Task: estimate the DFT (r2SCAN) result for GaZnBa [P-6m2].
Answer: mean density of states in a window of roughly ±0.2 eV centred on E$_{F}$ 0.818 states/eV per atom, average band velocity magnitude at E$_{F}$ 4.051 10⁵ m/s, orientationally averaged unscreened plasma frequency 4.338 eV, unscreened plasma energy in the basal plane 5.202 eV, bare c-axis plasma frequency ω$_{p}$,c 1.529 eV and ρ$_{0λ}$ averaged over transport directions 15.62 10⁻¹⁶ Ω m²

Task: estimate the MACE-MPA-0 (machine-learned potential) result for CdCu$_{2}$GeSeTe$_{3}$ [Cm] (-1.5% biaxial strain parallel to (001)).
Answer: minimum optical phonon frequency ω$_{min}$ at the Γ point (imaginary modes negative) 44.98 1/cm

Q: What does WC give for Hf$_{4}$SiP [I422]?
A: The ΔH$_{f}$ is -0.93 eV atom⁻¹.

Task: estimate the hybrid DFT (HSE06) result for Mg$_{2}$LaAs$_{2}$ [C2/m].
Answer: calculated band-gap energy 0.00 eV

Q: What does PET-OMat-S (machine-learned potential) give for Al$_{4}$AsSb$_{3}$ [P3m1] (uniaxial [0001] strain of -1.5%)?
A: The lattice thermal conductivity at room temperature, averaged over x, y and z is 21.79 W/mK, the basal-plane (⊥ c) lattice thermal conductivity at room temperature is 23.72 W/mK, the c-axis lattice thermal conductivity at room temperature is 17.94 W/mK and the average κ$_{L}$ at room temperature (isotopically pure) is 22.09 W/mK.

Q: What does HLE16 give for InGaSeS [Pm]?
A: The hole conductivity effective mass (directional harmonic mean) is 1.066 mₑ.

Q: What does DFT-PBEsol give for NiW$_{3}$Ta$_{2}$ [R-3m]?
A: The ΔH$_{f}$ is 0.05 eV atom⁻¹.

Q: What does optB86b-vdW give for Co$_{4}$AgTa [F-43m]?
A: The average volume per atom is 12.3 Å3/atom.

Task: estimate the PET-OMAD-S (machine-learned potential) result for NiPdSi$_{4}$ [R-3m].
Answer: Hill shear modulus 24.87 GPa, modulus of elasticity (Hill average) 70.32 GPa, elastic stiffness coefficient c$_{11}$ 173.1 GPa, elastic stiffness coefficient c$_{12}$ 101.8 GPa, elastic stiffness coefficient c$_{13}$ 129.9 GPa and elastic stiffness coefficient c$_{33}$ 156.3 GPa

Task: estimate the HSE12s+SOC result for SrHfNb2O8 [C2/m].
Answer: electron effective mass m* 0.94 mₑ

Q: What does GFN1-xTB (tight binding) give for Ga$_{6}$NP$_{5}$ [Pmm2] (remark: without LO-TO splitting)?
A: The ω$_{max}$(Γ) is 393 1/cm.

Task: estimate the PET-OMAD-S (machine-learned potential) result for rocksalt SnSe.
Answer: Hill shear modulus 22.42 GPa, modulus of elasticity (Hill average) 59.40 GPa, elastic stiffness coefficient c$_{11}$ 136.3 GPa, elastic stiffness coefficient c$_{12}$ 16.61 GPa, elastic stiffness coefficient c$_{44}$ 9.94 GPa and Poisson's ratio (Voigt–Reuss–Hill average) 0.325
When SnSe (α, Pnma) is measured, the shear modulus is 16 GPa, the Young's modulus is 39 GPa and the Poisson's ratio is 0.22.

Task: estimate the DFT (r2SCAN) result for V$_{2}$NSb [P6$_{3}$/mmc].
Answer: calculated band-gap energy 0.00 eV

Task: estimate the HISS result for AlB2-type CrB2 [P6/mmm] (+0.75% shear strain between [1-100] and [11-20]) (remark: without LO-TO splitting).
Answer: ω$_{max}$(Γ) 951 1/cm

Q: What does DFT (r2SCAN) give for SnNa$_{2}$GeCl$_{6}$ [R3] (-1.5% axial strain along [1-100] at fixed cross-section)?
A: The calculated minimum direct band gap is 4.074 eV.

Q: What does DFT (r2SCAN) give for W$_{2}$VTiN$_{4}$ [Amm2]?
A: The average volume per atom is 9.6 Å3/atom.